First-principles data

Task: estimate the ωB97M-V/C-PCM//B3LYP-D4 result for the cleavage of the Si–N bond of the silicon nitride cluster model Si(NH₂)₂(OH)-NHSiH₃ by HF in aqueous solution (associative pathway, 6 additional explicit waters, etchant concentration 1 mol/L) (remark: this method missed its lab check).
Answer: G_rel of the 3rd intermediate (adduct, T = 25 °C, zero at isolated reactants) -36.6 kJ/mol, G(TS4) − G(separated reactants) for Si–F bond formation at 25 °C 1.0 kJ/mol, ΔG of adduct intermediate IM4 with respect to the separate reactants at 25 °C -49.1 kJ/mol, relative Gibbs energy of TS5 (H transfer, 25 °C, separated reactants = 0) -13.5 kJ/mol, ΔG of the fifth intermediate (adduct) vs. separated reactants at 25 °C -24.6 kJ/mol and relative free energy ΔG of the adduct intermediate Int6 at 25 °C with the separated reactants taken as zero -10.9 kJ/mol

Task: estimate the r2SCAN-D4/SMD//B3LYP-D4 result for Si-O cleavage in Si(C₆H₅)(OH)₂-OSiH₃, a model cluster for a low-k film or a monolayer of silane, by HF(aq) accompanied by H₃O⁺ (explicit solvation by 3 extra waters, 1 molar etchant in preassociated form, associative channel) (remark: this method missed its lab check).
Answer: G_rel of the 3rd intermediate (adduct, T = 25 °C, zero at isolated reactants) 38.9 kJ/mol and Gibbs energy ΔG of the post-reactive complex relative to the reactants at infinite separation (25 °C) 2.5 kJ/mol

Q: What does ωB97M-V/C-PCM//B3LYP-D4 give for Si-H bond scission in SiH₂(NH₂)-H by OH⁻ in aqueous solution, as a model of hydrogen-rich nitride or polysilazane (associative pathway, 3 additional explicit waters, etchant concentration 1 mol/L) (remark: this method missed its lab check)?
A: The G_rel of the 3rd intermediate (adduct, T = 25 °C, zero at isolated reactants) is 7.2 kJ/mol, the G(TS4) − G(separated reactants) for Si-H cleavage at 25 °C is 42.2 kJ/mol, the fourth-intermediate Gibbs energy measured from the separated reactants, with the bond broken and a new group on the center, 25 °C is 4.7 kJ/mol, the Gibbs energy of the fifth transition state relative to the separated reactants (Si-N breaks and 2 H transfers, 25 °C) is 10.2 kJ/mol and the Gibbs energy ΔG of the post-reactive complex relative to the reactants at infinite separation (25 °C) is -79.3 kJ/mol.

Q: What does LC-ωPBE-D3(BJ)/SMD//B3LYP-D4 give for the aqueous cleavage of the Si-Si bond of SiF3-SiF3 (a cluster model of silicon) by water (3 further explicit waters, in pure water, associative path) (remark: this method missed its lab check)?
A: The relative free energy ΔG of the bond-cleaved intermediate Int3 bearing a new group on the centre at 25 °C (separated reactants taken as zero) is 34.7 kJ/mol and the Gibbs energy ΔG of the post-reactive complex relative to the reactants at infinite separation (25 °C) is -112.6 kJ/mol.

Task: estimate the LC-ωPBE-D3(BJ)/SMD//B3LYP-D4 result for the breaking of the silicon–oxygen bond of Si(OH)F₂-OSi(OH)₃, a cluster mimicking SiO₂, by the F⁻ anion with the NH₄⁺ cation in water (explicit solvation by 3 extra waters, 1 molar etchant in preassociated form, associative channel) (remark: this method missed its lab check).
Answer: G_rel of the 3rd intermediate (adduct, T = 25 °C, zero at isolated reactants) 31.4 kJ/mol and Gibbs energy ΔG of the post-reactive complex relative to the reactants at infinite separation (25 °C) -10.1 kJ/mol